Simulation summary

| compound | system | method | remark | result |
|---|---|---|---|---|
| H3O⁺-assisted hydrolysis of SiH(GeH3)(OH)–GeH3 (a cluster mimicking SiGe) at the Si–Ge bond in water | 3 further explicit waters, etchant at 1 mol/L, direct path with no adduct | LC-ωPBE-D3(BJ)/SMD//B3LYP-D4 | this method missed its lab check; probably too high, as the hydronium must stay beside the bond | Gibbs energy of the reactant complex relative to the separated reactants (25 °C) 28.6 kJ/mol; Gibbs energy of the first transition state relative to the separated reactants (Si-O forms, Si-Ge breaks and H transfer, 25 °C) 151.7 kJ/mol; Gibbs energy of the intermediate relative to the separated reactants (with the bond broken and a new group on the center, 25 °C) 137.6 kJ/mol; Gibbs energy of the product complex relative to the separated reactants (25 °C) -32.6 kJ/mol |
| OH⁻ cleavage of Si-O in Si(CH2NH2)(OH)2-OSiH3(aq), a cluster model of a low-κ film or a silane monolayer | 3 further explicit waters, etchant at 1 mol/L, associative path | r2SCAN-D4/SMD//B3LYP-D4 | this method missed its lab check | Gibbs energy of the reactant complex relative to the separated reactants (25 °C) -25.5 kJ/mol; Gibbs energy of the first transition state relative to the separated reactants (Si-O forms and H transfer, 25 °C) 35.5 kJ/mol; Gibbs energy of the intermediate relative to the separated reactants (adduct, 25 °C) 5.3 kJ/mol; Gibbs energy of the second transition state relative to the separated reactants (Si-O breaks, 25 °C) 22.0 kJ/mol; Gibbs energy of the product complex relative to the separated reactants (25 °C) -25.2 kJ/mol |
| Ge(SiH3)2(OH)-SiH3 + NH4⁺/F⁻ (aqueous Ge–Si cleavage, SiGe cluster model) | 3 further explicit waters, etchant at 1 mol/L, its parts already together, direct path with no adduct | PBE0-D3(BJ)/SMD//B3LYP-D4 | this method missed its lab check | Gibbs energy of the reactant complex relative to the separated reactants (25 °C) 20.7 kJ/mol; Gibbs energy of the intermediate relative to the separated reactants (with the bond broken and a new group on the center, 25 °C) 134.7 kJ/mol; Gibbs energy of the second transition state relative to the separated reactants (H transfer, 25 °C) 133.9 kJ/mol; Gibbs energy of the product complex relative to the separated reactants (25 °C) 45.1 kJ/mol |
| aqueous GeH2(SiH3)-SiH3 + OH⁻ reaction (Ge–Si cleavage, SiGe cluster model) | 2 further explicit waters, etchant at 1 mol/L, direct path with no adduct | ωB97M-V/C-PCM//B3LYP-D4 | this method missed its lab check | Gibbs energy of the reactant complex relative to the separated reactants (25 °C) 36.6 kJ/mol; Gibbs energy of the first transition state relative to the separated reactants (Ge-O forms and Ge-Si breaks, 25 °C) 98.0 kJ/mol; Gibbs energy of the intermediate relative to the separated reactants (with the bond broken and a new group on the center, 25 °C) 84.6 kJ/mol; Gibbs energy of the second transition state relative to the separated reactants (H transfer, 25 °C) 93.5 kJ/mol; Gibbs energy of the product complex relative to the separated reactants (25 °C) 27.6 kJ/mol |
| the aqueous cleavage of the Si-N bond of Si(OH)3-NH2 (a cluster model of silicon nitride) by HF2⁻ | 2 further explicit waters, etchant at 1 mol/L, associative path | LC-ωPBE-D3(BJ)/SMD//B3LYP-D4 | this method missed its lab check | Gibbs energy of the reactant complex relative to the separated reactants (25 °C) 13.4 kJ/mol; Gibbs energy of the first transition state relative to the separated reactants (Si-F forms, 25 °C) 41.4 kJ/mol; Gibbs energy of the intermediate relative to the separated reactants (adduct, 25 °C) -20.7 kJ/mol; Gibbs energy of the second transition state relative to the separated reactants (Si-N breaks, 25 °C) -1.8 kJ/mol; Gibbs energy of the product complex relative to the separated reactants (25 °C) -31.4 kJ/mol |
| cleavage of the Si–O bond of Si(CH3)2(OH)–OSiH3, a molecular model of a low-κ organosilicate dielectric, by HF together with H3PO4 in water | 3 further explicit waters, etchant at 1 mol/L, its parts already together, associative path | PBE0-D3(BJ)/SMD//B3LYP-D4 | this method missed its lab check | Gibbs energy of the reactant complex relative to the separated reactants (25 °C) 7.8 kJ/mol; Gibbs energy of the first transition state relative to the separated reactants (Si-F forms and 2 H transfers, 25 °C) 71.5 kJ/mol; Gibbs energy of the intermediate relative to the separated reactants (adduct, 25 °C) 55.0 kJ/mol; Gibbs energy of the second transition state relative to the separated reactants (Si-O breaks and 2 H transfers, 25 °C) 66.0 kJ/mol; Gibbs energy of the product complex relative to the separated reactants (25 °C) 2.6 kJ/mol |
| aqueous cleavage of the Si-O bond of Si(CH2Cl)(CH3)2-OSiH3 (a cluster model of a silylated oxide or low-k film) by water (helped by H3PO4) | 3 further explicit waters, etchant at 1 mol/L, direct path with no adduct | LC-ωPBE-D3(BJ)/SMD//B3LYP-D4 | this method missed its lab check | Gibbs energy of the reactant complex relative to the separated reactants (25 °C) 19.7 kJ/mol; Gibbs energy of the transition state relative to the separated reactants (Si-O forms, Si-O breaks and 4 H transfers, 25 °C) 102.8 kJ/mol; Gibbs energy of the product complex relative to the separated reactants (25 °C) 34.3 kJ/mol |
| aqueous-phase scission of the titanium–oxygen bond in Ti(OH)F2-OTi(OH)3 (a molecular model for TiO2) by H2O2 (whose oxygen–oxygen bond stays intact) | 3 further explicit waters, etchant at 1 mol/L, a path on which the metal first binds the new group | r2SCAN-D4/SMD//B3LYP-D4 | this method missed its lab check; includes the metal's uptake of water; the metal may hold too few waters; forms with a further bridge, which can be much lower, were left out | Gibbs energy of the reactant complex relative to the separated reactants (25 °C) -28.8 kJ/mol; Gibbs energy of the first transition state relative to the separated reactants (Ti-O forms, 25 °C) -8.9 kJ/mol; Gibbs energy of the first intermediate relative to the separated reactants (with the bond whole and a new group other than water on the metal, 25 °C) -24.0 kJ/mol; Gibbs energy of the second transition state relative to the separated reactants (H transfer, 25 °C) -33.6 kJ/mol; Gibbs energy of the second intermediate relative to the separated reactants (with the bond whole and a new group other than water on the metal, 25 °C) -57.5 kJ/mol; Gibbs energy of the third transition state relative to the separated reactants (2 H transfers, 25 °C) -50.9 kJ/mol |
| aqueous cleavage of the Ge-O bond of GeH2(GeH3)-OH (a cluster model of germanium) by acid hydrolysis with H3O⁺ | 3 further explicit waters, etchant at 1 mol/L, associative path | LC-ωPBE-D3(BJ)/SMD//B3LYP-D4 | this method missed its lab check | Gibbs energy of the reactant complex relative to the separated reactants (25 °C) 16.4 kJ/mol; Gibbs energy of the intermediate relative to the separated reactants (adduct, 25 °C) 24.0 kJ/mol; Gibbs energy of the product complex relative to the separated reactants (25 °C) 20.6 kJ/mol |
| Ta-N bond-breaking reaction in wet etching of an oxidized tantalum nitride surface (modeled as the cluster TaO(OH)2-NHTaO(OH)2) by aqueous OH⁻ | 3 further explicit waters, etchant at 1 mol/L, hydrolysis | PBE0-D3(BJ)/SMD//B3LYP-D4 | this method missed its lab check; includes the metal's uptake of water; the metal may hold too few waters; forms with a further bridge, which can be much lower, were left out | Gibbs energy of the reactant complex relative to the separated reactants (25 °C) -142.9 kJ/mol; Gibbs energy of the transition state relative to the separated reactants (Ta-N breaks, 25 °C) -105.4 kJ/mol; Gibbs energy of the product complex relative to the separated reactants (25 °C) -182.9 kJ/mol |
| Si-N cleavage reaction in silicon nitride wet etching by aqueous OH⁻ (model cluster SiF3-NHSiH3) | 4 further explicit waters, etchant at 1 mol/L, associative path | DLPNO-CCSD(T)/CBS//B3LYP-D4 plus ωB97M-V/SMD solvation | this method missed its lab check | Gibbs energy of the reactant complex relative to the separated reactants (25 °C) 7.7 kJ/mol; Gibbs energy of the first intermediate relative to the separated reactants (adduct, 25 °C) -67.5 kJ/mol; Gibbs energy of the second transition state relative to the separated reactants (H transfer, 25 °C) -8.2 kJ/mol; Gibbs energy of the second intermediate relative to the separated reactants (adduct, 25 °C) -14.3 kJ/mol; Gibbs energy of the third intermediate relative to the separated reactants (adduct, 25 °C) -33.3 kJ/mol; Gibbs energy of the product complex relative to the separated reactants (25 °C) -92.3 kJ/mol |
| Si–Ge oxidation by H2O2(aq) in SiGe modeled as the Si(GeH3)(OH)2-GeH3 cluster | 6 further explicit waters, etchant at 1 mol/L, multistep oxidation | ωB97M-V/SMD//B3LYP-D4 | this method missed its lab check | Gibbs energy of the reactant complex relative to the separated reactants (25 °C) 14.5 kJ/mol; Gibbs energy of the first transition state relative to the separated reactants (Si-O forms and H transfer, 25 °C) 70.6 kJ/mol; Gibbs energy of the intermediate relative to the separated reactants (adduct, 25 °C) 62.7 kJ/mol; Gibbs energy of the second transition state relative to the separated reactants (Ge-O forms, Si-Ge breaks, O-O breaks and 2 H transfers, 25 °C) 81.6 kJ/mol; Gibbs energy of the product complex relative to the separated reactants (25 °C) -456.3 kJ/mol |
| Si–F bond cleavage in Si(OH)3-F by OH⁻ in aqueous solution | 4 further explicit waters, etchant at 1 mol/L, associative path | LC-ωPBE-D3(BJ)/SMD//B3LYP-D4 | this method missed its lab check | Gibbs energy of the reactant complex relative to the separated reactants (25 °C) -19.0 kJ/mol; Gibbs energy of the first transition state relative to the separated reactants (Si-O forms and 2 H transfers, 25 °C) 25.2 kJ/mol; Gibbs energy of the intermediate relative to the separated reactants (adduct, 25 °C) -16.8 kJ/mol; Gibbs energy of the second transition state relative to the separated reactants (Si-F breaks, 25 °C) -2.5 kJ/mol; Gibbs energy of the product complex relative to the separated reactants (25 °C) -38.3 kJ/mol |
| the aqueous cleavage of the Si-C bond of Si(CH3)(OH)2-CH3 (a cluster model of a low-k organosilicate) by HF | 3 further explicit waters, etchant at 1 mol/L, dissociative path | LC-ωPBE-D3(BJ)/SMD//B3LYP-D4 | this method missed its lab check | Gibbs energy of the reactant complex relative to the separated reactants (25 °C) 21.3 kJ/mol; Gibbs energy of the first transition state relative to the separated reactants (Si-C breaks and 3 H transfers, 25 °C) 167.7 kJ/mol; Gibbs energy of the intermediate relative to the separated reactants (with the bond broken and nothing in its place, 25 °C) 125.3 kJ/mol; Gibbs energy of the product complex relative to the separated reactants (25 °C) -89.9 kJ/mol |
| aqueous Sn(OH)3-OSn(OH)3 + HF2⁻ reaction (Sn–O cleavage, SnO2 cluster model) | 2 further explicit waters, etchant at 1 mol/L, a path on which the metal first binds the new group | ωB97M-V/SMD//B3LYP-D4 | this method missed its lab check; includes the metal's uptake of water; the metal may hold too few waters; forms with a further bridge, which can be much lower, were left out | Gibbs energy of the reactant complex relative to the separated reactants (25 °C) -45.4 kJ/mol; Gibbs energy of the first transition state relative to the separated reactants (Sn-F forms and H transfer, 25 °C) -34.7 kJ/mol; Gibbs energy of the first intermediate relative to the separated reactants (with the bond whole and a new group other than water on the metal, 25 °C) -98.7 kJ/mol; Gibbs energy of the second transition state relative to the separated reactants (Sn-F forms, 25 °C) -84.5 kJ/mol; Gibbs energy of the second intermediate relative to the separated reactants (with the bond whole and a new group other than water on the metal, 25 °C) -148.5 kJ/mol; Gibbs energy of the third transition state relative to the separated reactants (Sn-O breaks, 25 °C) -95.5 kJ/mol |
| the aqueous cleavage of the Si-Ge bond of Si(GeH3)(OH)F-GeH3 (a cluster model of SiGe) by HF | 3 further explicit waters, etchant at 1 mol/L, associative path | r2SCAN-D4/SMD//B3LYP-D4 | this method missed its lab check | Gibbs energy of the reactant complex relative to the separated reactants (25 °C) 14.0 kJ/mol; Gibbs energy of the first transition state relative to the separated reactants (Si-F forms and 2 H transfers, 25 °C) 33.7 kJ/mol; Gibbs energy of the first intermediate relative to the separated reactants (adduct, 25 °C) 21.8 kJ/mol; Gibbs energy of the second transition state relative to the separated reactants (Si-Ge breaks, 25 °C) 56.3 kJ/mol; Gibbs energy of the second intermediate relative to the separated reactants (with the bond broken and a new group on the center, 25 °C) 33.9 kJ/mol; Gibbs energy of the product complex relative to the separated reactants (25 °C) -90.0 kJ/mol |
| aqueous Si-N bond scission in Si(NHSiH3)2F-NHSiH3 (a cluster representing silicon nitride) by H3PO4 in the presence of H3O⁺ | 3 further explicit waters, etchant at 1 mol/L, its parts already together, associative path | ωB97M-V/SMD//B3LYP-D4 | this method missed its lab check | Gibbs energy of the reactant complex relative to the separated reactants (25 °C) 19.5 kJ/mol; Gibbs energy of the first transition state relative to the separated reactants (Si-O forms, 25 °C) 28.9 kJ/mol; Gibbs energy of the intermediate relative to the separated reactants (adduct, 25 °C) -1.6 kJ/mol; Gibbs energy of the second transition state relative to the separated reactants (Si-N breaks, 25 °C) 11.5 kJ/mol |
| aqueous cleavage of the Al-O bond of Al(OH)2(H2O)-OSi(OH)3 (a cluster model of a silicate of Al) by oxalic acid | 3 further explicit waters, etchant at 1 mol/L, a path on which the metal first binds the new group | r2SCAN-D4/SMD//B3LYP-D4 | this method missed its lab check; includes the metal's uptake of water; the metal may hold too few waters; forms with a further bridge, which can be much lower, were left out | Gibbs energy of the reactant complex relative to the separated reactants (25 °C) -46.0 kJ/mol; Gibbs energy of the first transition state relative to the separated reactants (Al-O forms, 25 °C) -10.0 kJ/mol |
| breaking of the Si-O bond in SiF3-OH with H2PO4⁻ as the aqueous etching species | 3 further explicit waters, etchant at 1 mol/L, associative path | LC-ωPBE-D3(BJ)/SMD//B3LYP-D4 | this method missed its lab check | Gibbs energy of the reactant complex relative to the separated reactants (25 °C) 3.3 kJ/mol; Gibbs energy of the first transition state relative to the separated reactants (Si-O forms, 25 °C) 11.4 kJ/mol; Gibbs energy of the first intermediate relative to the separated reactants (adduct, 25 °C) -22.4 kJ/mol; Gibbs energy of the second intermediate relative to the separated reactants (adduct, 25 °C) 4.7 kJ/mol; Gibbs energy of the third transition state relative to the separated reactants (Si-O breaks, 25 °C) 25.9 kJ/mol; Gibbs energy of the product complex relative to the separated reactants (25 °C) 19.2 kJ/mol |
| Si–Si bond cleavage by water in the Si cluster model SiH(SiH3)2-SiH3 in the aqueous phase | 6 further explicit waters, in pure water, associative path | PBE0-D3(BJ)/SMD//B3LYP-D4 | this method missed its lab check | Gibbs energy of the reactant complex relative to the separated reactants (25 °C) 19.1 kJ/mol; Gibbs energy of the intermediate relative to the separated reactants (adduct, 25 °C) 99.0 kJ/mol; Gibbs energy of the second transition state relative to the separated reactants (Si-Si breaks and H transfer, 25 °C) 131.9 kJ/mol; Gibbs energy of the product complex relative to the separated reactants (25 °C) -13.3 kJ/mol |
| the aqueous oxidation of the Al-N bond of Al(OH)2(H2O)-NH2 (a cluster model of AlN) by H2O2 | 3 further explicit waters, etchant at 1 mol/L, multistep oxidation | r2SCAN-D4/SMD//B3LYP-D4 | this method missed its lab check; includes the metal's uptake of water; the metal may hold too few waters | Gibbs energy of the reactant complex relative to the separated reactants (25 °C) -4.8 kJ/mol; Gibbs energy of the first transition state relative to the separated reactants (Al-O forms and 2 H transfers, 25 °C) 27.8 kJ/mol; Gibbs energy of the intermediate relative to the separated reactants (with the bond whole and a new group other than water on the metal, 25 °C) 10.2 kJ/mol; Gibbs energy of the second transition state relative to the separated reactants (N-O forms, Al-N breaks, O-O breaks and H transfer, 25 °C) 96.4 kJ/mol; Gibbs energy of the product complex relative to the separated reactants (25 °C) -98.6 kJ/mol |
| aqueous Al(OH)2(H2O)-OAl(OH)2(H2O) + H2PO4⁻ reaction (Al–O cleavage, Al2O3 cluster model) | 3 further explicit waters, etchant at 1 mol/L, a path on which the metal first binds the new group | ωB97M-V/SMD//B3LYP-D4 | this method missed its lab check; includes the metal's uptake of water; the metal may hold too few waters; forms with a further bridge, which can be much lower, were left out | Gibbs energy of the reactant complex relative to the separated reactants (25 °C) -26.2 kJ/mol; Gibbs energy of the first transition state relative to the separated reactants (Al-O forms and H transfer, 25 °C) -10.2 kJ/mol; Gibbs energy of the intermediate relative to the separated reactants (with the bond whole and a new group other than water on the metal, 25 °C) -55.5 kJ/mol; Gibbs energy of the second transition state relative to the separated reactants (Al-O breaks, 25 °C) -21.8 kJ/mol; Gibbs energy of the product complex relative to the separated reactants (25 °C) -43.1 kJ/mol |
| the aqueous cleavage of the Si-N bond of SiF3-NHSiH3 (a cluster model of silicon nitride) by F⁻ | 6 further explicit waters, etchant at 1 mol/L, associative path | r2SCAN-D4/SMD//B3LYP-D4 | this method missed its lab check | Gibbs energy of the reactant complex relative to the separated reactants (25 °C) 8.9 kJ/mol; Gibbs energy of the first transition state relative to the separated reactants (Si-F forms, 25 °C) 19.9 kJ/mol; Gibbs energy of the first intermediate relative to the separated reactants (adduct, 25 °C) -35.0 kJ/mol; Gibbs energy of the second transition state relative to the separated reactants (Si-O forms, 25 °C) -7.0 kJ/mol; Gibbs energy of the second intermediate relative to the separated reactants (adduct, 25 °C) -13.4 kJ/mol; Gibbs energy of the third transition state relative to the separated reactants (H transfer, 25 °C) -14.0 kJ/mol |
| OH⁻ attack on the Si–N bond of Si(SiH3)2(NH2)–NHSiH3 (SiRN cluster model) in water | 3 further explicit waters, etchant at 1 mol/L, associative path | PBE0-D3(BJ)/SMD//B3LYP-D4 | this method missed its lab check | Gibbs energy of the reactant complex relative to the separated reactants (25 °C) 24.2 kJ/mol; Gibbs energy of the first transition state relative to the separated reactants (Si-O forms, 25 °C) 45.9 kJ/mol; Gibbs energy of the first intermediate relative to the separated reactants (adduct, 25 °C) 17.8 kJ/mol; Gibbs energy of the second transition state relative to the separated reactants (H transfer, 25 °C) 37.4 kJ/mol; Gibbs energy of the second intermediate relative to the separated reactants (adduct, 25 °C) 14.5 kJ/mol; Gibbs energy of the third transition state relative to the separated reactants (Si-O forms, 25 °C) 60.5 kJ/mol |
| Si-O bond breaking by H2F3⁻ (aqueous, SiO_xN_y cluster model Si(NH2)2(OH)-OSiH3) | 3 further explicit waters, etchant at 1 mol/L, associative path | LC-ωPBE-D3(BJ)/SMD//B3LYP-D4 | this method missed its lab check | Gibbs energy of the reactant complex relative to the separated reactants (25 °C) 3.6 kJ/mol; Gibbs energy of the first transition state relative to the separated reactants (Si-F forms, 25 °C) 31.7 kJ/mol; Gibbs energy of the first intermediate relative to the separated reactants (adduct, 25 °C) -36.7 kJ/mol; Gibbs energy of the second transition state relative to the separated reactants (H transfer, 25 °C) -10.2 kJ/mol; Gibbs energy of the second intermediate relative to the separated reactants (adduct, 25 °C) -34.9 kJ/mol; Gibbs energy of the third transition state relative to the separated reactants (Si-F forms, 25 °C) -11.7 kJ/mol |
| the aqueous cleavage of the Si-O bond of Si(OH)3-OCH3 (a cluster model of deposited SiO2) by water (helped by H3PO4) | 3 further explicit waters, etchant at 1 mol/L, associative path | ωB97M-V/C-PCM//B3LYP-D4 | this method missed its lab check | Gibbs energy of the reactant complex relative to the separated reactants (25 °C) 32.3 kJ/mol; Gibbs energy of the first transition state relative to the separated reactants (Si-O forms and H transfer, 25 °C) 73.9 kJ/mol; Gibbs energy of the intermediate relative to the separated reactants (adduct, 25 °C) 71.4 kJ/mol; Gibbs energy of the product complex relative to the separated reactants (25 °C) 20.5 kJ/mol |
| HF2⁻-driven scission of the Hf–O bond of Hf(OH)3–OTi(OH)3, a cluster model of doped or mixed HfO2, in aqueous solution | 3 further explicit waters, etchant at 1 mol/L, a path on which the metal first binds the new group | PBE0-D3(BJ)/SMD//B3LYP-D4 | this method missed its lab check; includes the metal's uptake of water; the metal may hold too few waters; forms with a further bridge, which can be much lower, were left out | Gibbs energy of the reactant complex relative to the separated reactants (25 °C) -49.4 kJ/mol; Gibbs energy of the first transition state relative to the separated reactants (Hf-F forms, 25 °C) 0.7 kJ/mol; Gibbs energy of the third transition state relative to the separated reactants (2 H transfers, 25 °C) -56.2 kJ/mol |
| HF2⁻-induced splitting of the In–O bond in a water-solvated indium silicate cluster (In(OH)2(H2O)-OSi(OH)3) | 3 further explicit waters, etchant at 1 mol/L, a path on which the metal first binds the new group | ωB97M-V/SMD//B3LYP-D4 | this method missed its lab check; includes the metal's uptake of water; the metal may hold too few waters; forms with a further bridge, which can be much lower, were left out | Gibbs energy of the reactant complex relative to the separated reactants (25 °C) -50.4 kJ/mol; Gibbs energy of the first transition state relative to the separated reactants (In-F forms, 25 °C) -28.7 kJ/mol; Gibbs energy of the first intermediate relative to the separated reactants (with the bond whole and a new group other than water on the metal, 25 °C) -64.7 kJ/mol; Gibbs energy of the second transition state relative to the separated reactants (In-F forms, 25 °C) -39.4 kJ/mol; Gibbs energy of the second intermediate relative to the separated reactants (with the bond whole and a new group other than water on the metal, 25 °C) -68.6 kJ/mol; Gibbs energy of the third transition state relative to the separated reactants (2 H transfers, 25 °C) -44.5 kJ/mol |
| aqueous oxidation of the Si-Sb bond of SiH2(OH)-SbH2 (a cluster model of antimony-doped silicon) by H2O2 with NH3 | 3 further explicit waters, etchant at 1 mol/L, its parts already together, multistep oxidation | ωB97M-V/C-PCM//B3LYP-D4 | this method missed its lab check | Gibbs energy of the reactant complex relative to the separated reactants (25 °C) 29.4 kJ/mol; Gibbs energy of the first transition state relative to the separated reactants (Si-O forms, 25 °C) 58.6 kJ/mol; Gibbs energy of the first intermediate relative to the separated reactants (adduct, 25 °C) 25.4 kJ/mol; Gibbs energy of the second intermediate relative to the separated reactants (with the bond broken and a new group on the center, 25 °C) 3.8 kJ/mol; Gibbs energy of the third transition state relative to the separated reactants (Sb-O forms, O-O breaks and H transfer, 25 °C) 26.9 kJ/mol; Gibbs energy of the product complex relative to the separated reactants (25 °C) -407.5 kJ/mol |
| the aqueous cleavage of the Si-Ge bond of Si(GeH3)3-GeH3 (a cluster model of SiGe) by water (helped by NH3) | 3 further explicit waters, etchant at 1 mol/L, associative path | r2SCAN-D4/SMD//B3LYP-D4 | this method missed its lab check | Gibbs energy of the reactant complex relative to the separated reactants (25 °C) 28.0 kJ/mol; Gibbs energy of the first transition state relative to the separated reactants (Si-O forms and H transfer, 25 °C) 81.8 kJ/mol; Gibbs energy of the first intermediate relative to the separated reactants (adduct, 25 °C) 68.5 kJ/mol; Gibbs energy of the second transition state relative to the separated reactants (Si-Ge breaks, 25 °C) 83.5 kJ/mol; Gibbs energy of the second intermediate relative to the separated reactants (with the bond broken and a new group on the center, 25 °C) 57.8 kJ/mol; Gibbs energy of the third transition state relative to the separated reactants (H transfer, 25 °C) 57.6 kJ/mol |
| Si–Si bond cleavage in the silicon cluster model SiH2F-SiH3 by HF2⁻ in the presence of NH4⁺ in aqueous solution | 3 further explicit waters, etchant at 1 mol/L, its parts already together, associative path | ωB97M-V/C-PCM//B3LYP-D4 | this method missed its lab check | Gibbs energy of the reactant complex relative to the separated reactants (25 °C) 21.4 kJ/mol; Gibbs energy of the first transition state relative to the separated reactants (Si-F forms and 2 H transfers, 25 °C) 38.3 kJ/mol; Gibbs energy of the first intermediate relative to the separated reactants (adduct, 25 °C) 16.5 kJ/mol; Gibbs energy of the second transition state relative to the separated reactants (Si-Si breaks, 25 °C) 76.3 kJ/mol; Gibbs energy of the second intermediate relative to the separated reactants (with the bond broken and a new group on the center, 25 °C) 68.8 kJ/mol; Gibbs energy of the third transition state relative to the separated reactants (Si-O forms and 3 H transfers, 25 °C) 66.9 kJ/mol |
| the aqueous cleavage of the Si-Si bond of Si(OH)3-SiF3 (a cluster model of silicon) by F⁻ | 3 further explicit waters, etchant at 1 mol/L, associative path | PBE0-D3(BJ)/SMD//B3LYP-D4 | this method missed its lab check | Gibbs energy of the reactant complex relative to the separated reactants (25 °C) -1.1 kJ/mol; Gibbs energy of the first transition state relative to the separated reactants (Si-F forms, 25 °C) 28.3 kJ/mol; Gibbs energy of the first intermediate relative to the separated reactants (adduct, 25 °C) -7.6 kJ/mol; Gibbs energy of the second transition state relative to the separated reactants (Si-Si breaks, 25 °C) 14.7 kJ/mol; Gibbs energy of the second intermediate relative to the separated reactants (with the bond broken and a new group on the center, 25 °C) -16.1 kJ/mol; Gibbs energy of the third transition state relative to the separated reactants (Si-O forms and H transfer, 25 °C) -16.5 kJ/mol |